1. zinc-blende TiC [No. 216]: PET-MAD-S 1.6 (machine-learned potential) G_Hill 43.79 GPa, polycrystalline Young's modulus (Hill) 120.5 GPa, energy relative to the rock-salt phase 700.3 meV per atom, isotropic Poisson ratio (VRH) 0.376, polycrystalline P-wave velocity 7.616 km s⁻¹, transverse wave speed c_T in a polycrystalline solid 3.399 km s⁻¹; vs expt.: TiC (Fm-3m): Young's modulus = 440 GPa, longitudinal speed of sound = 10.09 km/s (ceramic, 96% dense, pulse-echo ultrasonic), transverse speed of sound = 6.1 km/s (ceramic, 96% dense, pulse-echo ultrasonic); TiC (cubic, Fm-3m): shear modulus = 182 GPa (polycrystal, 293 K); TiC (phase not stated): Poisson's ratio = 0.19 (near-stoichiometric)
2. Pr2HfN2S2 [No. 139]: MACE-MPA-0 (machine-learned potential) G_Hill 58.62 GPa, polycrystalline Young's modulus (Hill) 148.6 GPa, c11 222.3 GPa, c12 78.23 GPa, c13 44.66 GPa, c33 186.6 GPa
3. Ti4CrN4 [No. 87]: PET-OMat-S (machine-learned potential) G_Hill 126.4 GPa, polycrystalline Young's modulus (Hill) 307.6 GPa, c11 326.8 GPa, c12 100.3 GPa, c13 81.94 GPa, c33 461.3 GPa
4. CdSnAsP [No. 40], ordered C2 structure with 58% unlike-atom pairs: PET-OMat-S (machine-learned potential) G_Hill 24.23 GPa, polycrystalline Young's modulus (Hill) 62.33 GPa, highest phonon frequency at q = 0 for the cell used in the calculation 299.8 1/cm, energy relative to the I212121 ordering 2.765 meV per atom, isotropic Poisson ratio (VRH) 0.286, polycrystalline P-wave velocity 4.010 km s⁻¹
5. ordered Hg0.5Cd0.5S0.75Te0.25 [No. 99]: MACE-MPA-0 (machine-learned potential) G_Hill 12.85 GPa, polycrystalline Young's modulus (Hill) 35.44 GPa, c11 92.40 GPa, c12 42.58 GPa, c13 34.80 GPa, c33 52.75 GPa
6. Mg2TiCd [P4/mmm]: MACE-MPA-0 (machine-learned potential) G_Hill 33.19 GPa, polycrystalline Young's modulus (Hill) 84.18 GPa, c11 78.79 GPa, c12 54.30 GPa, c13 47.17 GPa, c33 89.38 GPa
7. CaRhIn [No. 62]: MACE-MPA-0 (machine-learned potential) G_Hill 24.16 GPa, polycrystalline Young's modulus (Hill) 64.41 GPa, isotropic Poisson ratio (VRH) 0.333, polycrystalline P-wave velocity 3.896 km s⁻¹, transverse wave speed c_T in a polycrystalline solid 1.949 km s⁻¹, Debye temperature from elastic constants 230.8 K
8. ordered Mg0.4Cd0.2Zn0.4Se [No. 119], same cell size and shape as Mg2CdZn2S5: SevenNet-0 (machine-learned potential) G_Hill 11.34 GPa, polycrystalline Young's modulus (Hill) 32.68 GPa, c11 115.0 GPa, c12 72.72 GPa, c13 87.51 GPa, c33 99.27 GPa
9. Co8NiPd [No. 156]: PET-OMat-S (machine-learned potential) G_Hill 89.01 GPa, polycrystalline Young's modulus (Hill) 226.3 GPa, c11 300.2 GPa, c12 116.6 GPa, c13 82.27 GPa, c33 319.7 GPa
10. MgAgAs-type HfNiSn: PBEsol G_Hill 84.38 GPa, polycrystalline Young's modulus (Hill) 210.7 GPa, c11 264.1 GPa, c12 77.21 GPa, c44 78.84 GPa; vs expt.: shear modulus = 65.9 GPa (half-Heusler, isotropic polycrystal, printed as c44, RUS), Young's modulus = 161.1 GPa (half-Heusler, polycrystal, RUS)
11. Fe2MnNi5 [No. 47]: SevenNet-0 (machine-learned potential) G_Hill 50.80 GPa, polycrystalline Young's modulus (Hill) 136.3 GPa, isotropic Poisson ratio (VRH) 0.341, polycrystalline P-wave velocity 4.977 km s⁻¹, transverse wave speed c_T in a polycrystalline solid 2.442 km s⁻¹, Debye temperature from elastic constants 364.8 K
12. Ti3S [No. 182]: PBEsol G_Hill 33.83 GPa, polycrystalline Young's modulus (Hill) 93.33 GPa, c11 188.0 GPa, c12 99.26 GPa, c13 103.9 GPa, c33 169.7 GPa